Simulation summary

Compound, Symmetry, Case, Method, Remark, Result
Al3GaS6, "R3, no. 146", -, HSE06@PBE, -, computed smallest direct gap 3.027 eV
MoSe2Te2W, "P3m1, no. 156", P = 1.5 GPa, PBE+D3(BJ), -, a 3.367 angstrom; length of lattice vector c 13.01 angstrom; crystal density 9.012 g/cm^3; ⟨dNN⟩ 2.593 angstrom; shortest center-to-vertex distance in the Mo coordination polyhedron 2.531 angstrom; distance from molybdenum to the furthest atom in its first coordination sphere 2.705 angstrom
CrNbSe2, "P-6m2, no. 187", ε_biax = +2% in the (10-10) plane, DFT (PBEsol), not the ground state, mean atomic volume 21.0 Å^3/atom
AlRh, "P3m1, no. 156", with the lattice vectors of RhCo, DFT (PBEsol), -, computed Eg 0.00 eV
O6SrTi2Zr, "P4/mmm, no. 123", P = 16 GPa, DFT (PBE), -, mean atomic volume 10.9 Å^3/atom
RuAg, Cmmm, at 9 GPa, DFT (r2SCAN), -, net magnetic moment μ 0.60 μB per atom
Pt4Se7Te, Cm, -2.4% biaxial strain in the (001) plane, r2SCAN+rVV10, -, computed Eg 0.00 eV
Fe6Ge2O9Pt, "I-42m, no. 121", -, PBE+U, -, "computed band gap on the k-point mesh, which may exceed the true gap (0 if below 0.1 eV) 1.22 eV"